DFT results

Within PBEsol ΔSCF on r2SCAN geometries, the vacancy-O pair (V$_\text{Si}$–O$_\text{N}$) in sinoite (Si$_{2}$N$_{2}$O) (charge +1, atom: Si with 2 O at 1.62 to 1.63 Å and 2 N at 1.71 to 1.73 Å, 1.6 Å from the defect) (remark: such values missed their lab check; the frozen core may make Si's shifts 10 to 20% too large) is found to have a Si 2p BE shift vs. pristine crystal of 0.83 eV.
The reaction N-H* + HfCp(NMe2)3 → N-Hf(C5H5)(NMe2)2* + HNMe2 (HfCp(NMe2)3 = (cyclopentadienyl)tris(dimethylamido)hafnium) at a full inhibitor layer of butanal (bound by butanal → C4H8O*; 0.9 per nm²) on a-Si$_{3}$N$_{4}$ slab terminated by NH$_{2}$ (4.3 nm⁻²) and NH (4.3 nm⁻²) (at a gas pressure of 10 Pa, in a 1.16 nm² simulation cell) was studied in transition-state theory on r2SCAN+rVV10 (remark: not checked against measurements; its edge-sharing tetrahedra may be unusually reactive; one patch of a glass that a learned potential made; the slab has a lower form; with estimated vibrations), where its log₁₀ of the net reaction rate per surface site (s⁻¹) at 150 °C, side reactions ignored equals 0.4, its log₁₀ of the net reaction rate per surface site (s⁻¹) at 250 °C, side reactions ignored equals -0.5 and its log₁₀ of the net reaction rate per surface site (s⁻¹) at 350 °C, side reactions ignored equals -1.1.
Within binary-encounter-Bethe (BEB) theory on Hartree-Fock orbitals with an ωB97M-V threshold, gaseous Mo(NtBu)2(OH)2 (name: bis(tert-butylimido)dihydroxomolybdenum) (remark: not checked against measurements; Hartree-Fock's electronic state may differ from DFT's) is found to have a maximum total electron ionization cross section σ$_{max}$ of 31.6 Å² and an electron energy at which the ionization cross section peaks of 80 eV.
Within PBEsol + Boltzmann transport with a constant mean free path, Bi$_{4}$Cd$_{3}$Ba$_{2}$ (#64) (r2SCAN cell and atomic positions, with b > c > a) (remark: the same calculation in r2SCAN missed its lab check; without dispersion, so weakly bound layers or chains may lie too far apart; the mean Hall coefficient's sign depends on the scattering that is assumed; may not be converged; so anisotropic that a polycrystal's value can lie far from the mean) is found to have a 1/(e·abs(mean R$_{H}$)) at 295 K of 0.421 ×10²² cm⁻³ and a Hall mobility μ$_{H}$ at 295 K per nanometer of mean free path of 3.95 cm² V⁻¹ s⁻¹.
Within RPBE ΔSCF on r2SCAN+rVV10 geometries, an I atom (bonded to 2 Ru of the surface) of reacted HI (split into I (on Ru) and H (on Ru)) on clean RuAl(110) (adsorbed at a surface density of 1.00 × 10¹⁴ per cm²) (remark: its lab check passed, but had no case like this; other products may be lower) is found to have an I 3d5/2 core-electron binding energy (CEBE) from E$_{F}$ on a scale anchored to one measured line of 619.57 eV.
Within rev-vdW-DF2, Sn_Al in NiAl(110) (Al/Ni-terminated, site depth 4.2 Å) (remark: this method missed its lab check on pure metals) is found to have an E$_{sub}$ (Sn replacing Al, solid α-Sn and solid Al references) of 1.59 eV.
Within RPBE on rescaled r2SCAN geometries, O bound to the Ti vacancy in Ti$_{2}$N (#136) (5 Ti and 2 N around the oxygen atom) (remark: not checked against measurements) is found to have an interstitial O–vacancy binding energy without zero-point correction (positive = attractive) of 0.45 eV and an energy released when the vacancy captures an interstitial O atom (positive if exothermic, with r²SCAN zero-point correction) of 0.45 eV.
Within rev-vdW-DF2, 2L WSSe (SWSe–SeWS, AbA BcB stacking) (stacking written from the bottom layer up, anion sites capitalized, field-effect doping with two symmetric gates, 300 K electronic temperature, no relaxation upon doping) (remark: not checked against measurements) is found to have a fractional carrier population of layer 1 from the bottom at an n-type doping of 0.3×10¹³ cm⁻² of 0.56, a fractional carrier population of layer 2 from the bottom at an n-type doping of 0.3×10¹³ cm⁻² of 0.44, a fractional carrier population of layer 1 from the bottom at an n-type doping of 1×10¹³ cm⁻² of 0.56, a fractional carrier population of layer 2 from the bottom at an n-type doping of 1×10¹³ cm⁻² of 0.44, a fractional carrier population of layer 1 from the bottom at an n-type doping of 3×10¹³ cm⁻² of 0.55 and a fractional carrier population of layer 2 from the bottom at an n-type doping of 3×10¹³ cm⁻² of 0.45.